Calculated properties

Ru(0001) slab with adsorbed cyclo[C(C(CH)(CH3))CHCHC(CH2)CHCH] / rev-vdW-DF2 / minimum bond length from adsorbed-species carbon to surface ruthenium 2.06 angstrom / internal C-H bond length of the adsorbate 1.14 angstrom / maximum C-C bond length within the adsorbate 1.51 angstrom